[r²SCAN] Y3ScSi4O14 (space group P2): formation energy per atom = -3.49 eV per atom
[r²SCAN] RbNbO3 (space group Cc): formation energy per atom = -2.69 eV per atom
[r2SCAN+rVV10] Lu2HfS5 (space group C2/m): formation energy per atom = -2.10 eV per atom
[r²SCAN] PdGe2 (space group Fm-3m): formation energy per atom = -0.13 eV per atom
[r²SCAN] GdLu3O6 (space group R3): formation energy per atom = -3.78 eV per atom
[r2SCAN+rVV10] Si3C2S2 (space group P-4m2): formation energy per atom = -0.42 eV per atom
[r²SCAN] BaB3C12N3H (space group P-6): formation energy per atom = -0.49 eV per atom
[r²SCAN] AcAlN2 (space group P2_12_12_1): formation energy per atom = -1.42 eV per atom
[r2SCAN+U] Cr2TiV2O10 (space group P2_1/c): formation energy per atom = -2.53 eV per atom
[GGA-PBEsol] Sc2ZrBC3 (space group P4/mmm): formation energy per atom = -0.70 eV per atom
[r²SCAN] Ca5SnGeTe3 (space group Amm2): formation energy per atom = -1.42 eV per atom
[r²SCAN] Pb4TiGe3O12 (space group R-3m): formation energy per atom = -1.75 eV per atom
[r²SCAN] Li4IrH5 (space group I4/m): formation energy per atom = -0.43 eV per atom
[r²SCAN] CsAgIn2Te4 (space group C2/c): formation energy per atom = -0.66 eV per atom
[r2SCAN+rVV10] NaAg3Ti2S6 (space group P31m): formation energy per atom = -0.95 eV per atom
[HSE06+D3] In2GeSiSe2 (space group R3m): formation energy per atom = -0.37 eV per atom
[r²SCAN] CuAsTeSe (space group P2_1/m): formation energy per atom = -0.05 eV per atom
[r²SCAN] Ta5Ge3 (space group I4/mcm): formation energy per atom = -0.42 eV per atom
[r²SCAN] Tl2Ti2O7 (space group P212121): formation energy per atom = -2.12 eV per atom
[r²SCAN] CdTi3Sn2W3O18 (space group P-1): formation energy per atom = -2.42 eV per atom
[r2SCAN+U] CaNpO4 (space group C2/m): formation energy per atom = -3.17 eV per atom
[r2SCAN+D4] Bi2S3 (space group C2/m): formation energy per atom = -0.40 eV per atom; vs experiment: Bi2S3 (Pnma): formation enthalpy -143 kJ/mol, or -0.296 eV/atom (298 K)
[r2SCAN+rVV10] Ru2Te5 (space group Pbcn): formation energy per atom = -0.27 eV per atom
[r²SCAN] D023 MgAg3: formation energy per atom = -0.13 eV per atom
[r²SCAN] CsBa2Pd2Si15 (space group R3): formation energy per atom = -0.22 eV per atom
[GGA-PBEsol] Ti2NbGaH (space group P4/mmm): formation energy per atom = -0.41 eV per atom
[r²SCAN] LiRu7N (space group Amm2): formation energy per atom = -0.05 eV per atom
[r²SCAN] CaBiTiNbO6 (space group R3): formation energy per atom = -2.61 eV per atom
[r2SCAN+rVV10] Rb2ZnI4 (space group P2_1/m): formation energy per atom = -1.29 eV per atom
[r²SCAN] FeSi-type RuSi (space group P213): formation energy per atom = -0.66 eV per atom; vs experiment: RuSi (phase not stated): formation enthalpy -67 kJ/mol, or -0.347 eV/atom (298 K)
[r²SCAN] antifluorite Ir2P: formation energy per atom = -0.47 eV per atom
[B3LYP] Ba2ZrON2 (space group P4/nmm): formation energy per atom = -1.88 eV per atom